Compound & Symmetry & Functional & Result \\
\hline
terbium cobalt silicide (Tb$_{2}$Co$_{3}$Si$_{5}$) & C2/c & r²SCAN & average Tb Bader charge 1.54 e; average Co Bader charge -0.74 e; average Si Bader charge -0.17 e \\
radium iron ruthenium oxide (RaFeRuO$_{6}$) & P312 & r2SCAN+U shifted to the HSE06 gap & calculated E$_{onset}$ − E$_{g}$ 0.42 eV; direct optical absorption onset E$_{onset}$ at 10 μm⁻¹ 2.39 eV; optical absorption coefficient for vertical transitions at a wavelength of 589 nm 1.6 per μm; limiting efficiency of a 0.5-micrometre-thick solar cell based on the direct absorption spectrum 22.8 % \\
strontium europium bromide (SrEuBr$_{4}$) & P2/m & r2SCAN+rVV10 & net magnetization 0.39 T \\
Sr$_{3}$Mg$_{9}$Zn$_{2}$ intermetallic & Immm & r²SCAN & average atomic basin volume of strontium from Bader analysis 23.4 Å³; average atomic basin volume of magnesium from Bader analysis 23.4 Å³; average atomic basin volume of zinc from Bader analysis 52.6 Å³ \\
Y$_{3}$Cu intermetallic & Pnma & r²SCAN & NN Y–Cu separation 2.83 Å \\
yttrium titanium niobium silicide (Y$_{2}$TiNbSi$_{2}$) & P-4m2 & r²SCAN & NN Nb–Si separation 2.71 Å; NN Ti–Si separation 2.71 Å; NN Y–Si separation 2.96 Å \\
wurtzite-stannite Cu$_{2}$MgSiS$_{4}$ & - & r²SCAN & effective mass of electrons 0.30 m_0 \\
Zr$_{2}$Ag$_{3}$Au$_{2}$ intermetallic & Cmmm & r²SCAN & volume 18.6 Å3/atom \\
lead lanthanum bromide (PbLa$_{2}$Br$_{8}$) & C2/m & r2SCAN+rVV10 shifted to the HSE06 gap & zero-frequency electronic refractive index 2.08; ε$_{∞}$ 4.31; RI at 589 nm 2.15; double refraction at long wavelengths 0.134; birefringence at a wavelength of 589 nm 0.160; Abbe's number 19 \\
Pd$_{7}$In intermetallic & I4/mmm & r²SCAN & 450 nm reflectance 61 %; 550 nm reflectance 64 %; 633 nm reflectance 68 %; 650 nm reflectance 69 % \\
MgNiPdAl & F-43m & r²SCAN & average atomic basin volume of magnesium from Bader analysis 5.0 Å³; average atomic basin volume of nickel from Bader analysis 17.9 Å³; average atomic basin volume of palladium from Bader analysis 23.9 Å³; average atomic basin volume of aluminum from Bader analysis 8.3 Å³ \\
MgUB2O7 & Pbcm & r²SCAN & energy offset between the first and second valence bands 0.03 eV \\